compound  system  method  remark  shortest bond from adsorbate H to surface Hf [Å]  largest change in Si-H bond length on adsorption [Å]
SiH3(NiPr2) on amorphous HfO2 with 6.7 OH/nm²  not dissociated, surface concentration 0.84E14 cm-2  r2SCAN+rVV10  one small patch, and a learned potential made the glass  2.35  0.015